DFT results

compound  symmetry  experimental value  method  remark  formation energy per atom [eV atom⁻¹]
TaK3Se3S  Cm  -  DFT (r2SCAN)  -  -1.35
TiO  P-6m2  TiO (β): formation enthalpy = -538.5 kJ/mol (298 K)  hybrid DFT (HSE06)  doubtful: it includes the strain energy of another functional's geometry  -2.59
CoScH6  R-3m  -  BLYP  -  -0.26
Zn4AuAg5  C2  -  DFT (PBEsol)  -  -0.09
CoCu2SiSe4  I-42m  -  BEEF-vdW  not the ground state  -0.23
TaCa3O4  P2/c  -  TM  doubtful: it includes the strain energy of another functional's geometry  -2.54
Al2Ga2PbBaSe8  P422  -  hybrid DFT (HSE06)  -  -1.08
TaBaNO2  P4mm  -  DFT (PBEsol)  -  -2.46
Sr2ZnCdO2S2  Cm  -  hybrid DFT (HSE06)  doubtful: it includes the strain energy of another functional's geometry  -1.84
CaZn2SSe2  I-4m2  -  DFT (PBEsol)  -  -0.99
Sr2Pb4Te5S  C2/m  -  hybrid DFT (HSE06)  -  -0.97
PbSrCl4  P4/mmm  -  r2SCAN-L  -  -2.06